{"compound": "Ge6S2Se3Te", "space_group": "P2/m", "method": "DFT-r2SCAN", "mass density [g/cm³]": 5.432, "average distance from each atom to its closest neighbor [Å]": 2.771, "a [Å]": 6.853, "b lattice parameter [Å]": 3.970, "c-axis lattice parameter [Å]": 9.712, "angle β between the conventional lattice vectors a and c [degrees]": 90.06}
{"compound": "ordered PtTe0.25S0.75", "space_group": "Pm", "method": "r2SCAN+rVV10", "mass density [g/cm³]": 10.29, "average distance from each atom to its closest neighbor [Å]": 2.352, "a [Å]": 6.574, "b lattice parameter [Å]": 3.643, "c-axis lattice parameter [Å]": 7.141, "angle β between the conventional lattice vectors a and c [degrees]": 108.6}
{"compound": "Cr3W5", "space_group": "Im-3m", "method": "DFT-r2SCAN", "mass density [g/cm³]": 15.60, "average distance from each atom to its closest neighbor [Å]": 2.649, "a [Å]": 6.118, "average of the 8 shortest interatomic distances from the Cr site [Å]": 2.649}
{"compound": "In3S2", "space_group": "R-3m", "method": "DFT-r2SCAN", "mass density [g/cm³]": 5.465, "average distance from each atom to its closest neighbor [Å]": 2.761, "a [Å]": 3.905, "c-axis lattice parameter [Å]": 28.20, "average In-site bond length (first coordination sphere) [Å]": 2.897}
{"compound": "SrMgS2O8", "space_group": "R-3", "method": "DFT-r2SCAN", "mass density [g/cm³]": 3.581, "average distance from each atom to its closest neighbor [Å]": 1.638, "a [Å]": 4.794, "c-axis lattice parameter [Å]": 21.25, "average of the 12 shortest interatomic distances from the Sr site [Å]": 2.834}
{"compound": "Ca2TaNbO7", "space_group": "Cm", "method": "DFT-r2SCAN", "mass density [g/cm³]": 4.395, "average distance from each atom to its closest neighbor [Å]": 1.937, "a [Å]": 6.750, "b lattice parameter [Å]": 9.671, "c-axis lattice parameter [Å]": 5.492, "angle β between the conventional lattice vectors a and c [degrees]": 100.9}
{"compound": "Ti3SSe3Te2", "space_group": "P3m1", "method": "r2SCAN+D3(BJ)", "mass density [g/cm³]": 5.333, "average distance from each atom to its closest neighbor [Å]": 2.562, "a [Å]": 3.577, "c-axis lattice parameter [Å]": 18.77, "average of the 6 shortest interatomic distances from the Ti site [Å]": 2.598}
{"compound": "InMg5", "space_group": "P4/mmm", "method": "DFT-r2SCAN", "mass density [g/cm³]": 2.872, "average distance from each atom to its closest neighbor [Å]": 3.172, "a [Å]": 3.184, "c-axis lattice parameter [Å]": 13.48, "average of the 12 shortest interatomic distances from the Mg site [Å]": 3.184}